| Formula | Space group | System | experiment | Theory | Computed band gap [eV] |
|---|---|---|---|---|---|
| 3C-aluminum nitride | - | (111) biaxial strain, ε = +1% | unstrained AlN (zinc blende, F-43m): band gap 5.34 eV (indirect) | PBE0 | 5.20 |
| Ba2 O6 Sn1 Ti1 | Fm$\bar{3}$m, No. 225 | (001) biaxial strain, ε = -2.4% | - | r2SCANh | 4.46 |
| Ag1 Cu5 I6 | Pm, No. 6 | [010] axis strained by +1.5%, remaining dimensions unchanged | - | PBE+D3(BJ) | 0.99 |
| Pt3Se4Te2 | - | sheet | - | rev-vdW-DF2 | 0.00 |
| InS (indium monosulfide) | - | nanosheet, uniaxially strained in-plane by -1.6%, normal to a shortest lattice vector | - | PBE+D2 | 1.78 |
| TaNbRu2 | P4/mmm | +3% biaxial strain in the (100) plane | - | LDA | 0.00 |
| ZrTiS3Se | P3m1 | +2% uniaxial strain along [11-20] | - | LDA | 0.00 |
| Al2 Hf1 O6 Sr1 | P4/mmm, No. 123 | fixed BaAl$_{2}$HfO$_{6}$ cell | - | LDA | 1.98 |
| MnNiP | P-62m | - | - | rev-vdW-DF2 | 0.00 |
| Ga1 In1 S2 | P$\bar{6}$m2, No. 187 | fixed InGaSe$_{2}$ cell | - | PBE+D3(BJ) | 0.51 |
| Cd1 Te2 Zn1 | P$\bar{4}$m2, No. 115 | +3.6% equibiaxial strain in (001), other strain components zero | - | PBE0 | 2.35 |
| LuYAl2O6 | P4/mmm | at 1.5 GPa | - | HSE06@PBE | 4.79 |